- amorphous mixed oxide of indium, gallium and zinc in the atomic proportions 5:1:3, O atom (bonded to 2 In and 2 Zn; 3.99 Å from the defect) at an O vacancy (charge +2; the missing O was bonded to 3 In; nearest metals In at 2.3 Å, In at 2.6 Å, In at 2.6 Å, Zn at 2.9 Å and In at 2.9 Å): r2SCAN meta-GGA (remark: such values missed their lab check; a learned potential made the glass) quadrupole coupling C_Q of ¹⁷O 2.74 MHz, field-gradient asymmetry η 0.51